Formula, Symmetry, Method, Minimum CB to CB+1 separation ΔE_min around the CBM [eV], Effective electron mass mn* in the direction of lowest mass [m₀], Largest principal value of the conduction-band effective mass tensor [m₀], abs(Ec↑ − Ec↓) [eV], Energy separation to the next conduction band at the CBM [eV], Smallest separation ΔE_min to the next band for near-edge hole states [eV]
monoclinic Ba2SiTe2S2, "P2_1/m, monoclinic", r2SCAN+rVV10, 0.33, 0.28, 1.92, 0.00, 0.51, 0.39
monoclinic HfNiLa2O6, "P2_1/c, monoclinic", r2SCAN+U+rVV10, 0.00, 10.38, 39.06, 0.00, 0.06, 0.00